Computed values

compound & space group & system & experiment & method & remark & work function [eV] \\
\hline
(100)-oriented Cu2NpGe2 surface & I4/mmm & 8.0 Å film & - & PBEsol & - & 4.03 \\
(001)-oriented vanadium sesquioxide surface & C2/m & 12.9 Å film & V2O3 (R-3c): work function 4.9 eV (photoemission spectroscopy) & r²SCAN & - & 3.45 \\
(100)-oriented CrMo8W2 surface & C2/m & 22.9 Å film & - & PBEsol & - & 4.35 \\
(110)-oriented La5Ca surface & P4/mmm & 5.1 Å film & - & r²SCAN+SOC & - & 2.75 \\
(101)-oriented FeMn2Hf3 surface & P4/mmm & 11.8 Å film & - & HSE06 & doubtful & 3.14 \\
Ca2Mg4Zn & - & (0001) film, about 15 Å thick (on the ordered crystal's own axes), with Ag for the outermost Mg & - & MS0 & - & 3.93 \\
(10-10)-oriented RhTiAs surface & P-62m & 11.1 Å film & - & PBEsol & - & 3.93 \\
PdSeI2 & P-1 & (010) surface, 12.8 Å film & - & SCAN+rVV10 & - & 5.69 \\
(110)-oriented L21 InCu2Y surface & - & 6.9 Å film & - & HSE06 & - & 3.65 \\
(110)-oriented Zn2ZrMg surface & P4/mmm & 8.7 Å film & - & LDA & - & 3.47 \\
(110)-oriented ZnCo2Ge surface & P4/mmm & 4.0 Å film & - & HISS & doubtful & 4.53 \\
(10-10)-oriented AlGa2Rh4Y surface & R-3m & 3.7 Å film & - & HSE06 & - & 3.97 \\
nickel phosphorus triselenide & R-3 & 2D form, 1 layer & - & optB88-vdW & not the ground state & 4.98 \\
Ba6PtAs2 & C2/m & (010) surface, 9.2 Å film & - & PBEsol & - & 2.27 \\
(10-10)-oriented PtPdSb2 surface & P-3m1 & 3.6 Å film & - & PBEsol & - & 5.07 \\
RuCaP & - & thin (100)-oriented layer, about 12 Å thick (on the ordered crystal's own axes) & - & HSE12 & - & 3.14 \\